LaRuPd2Al4 (space group R-3m), neutral interstitial N (N_i), 32 atoms/cell by MS0 -> DOS near EF (about ±0.4 eV) 0.353 states/eV per atom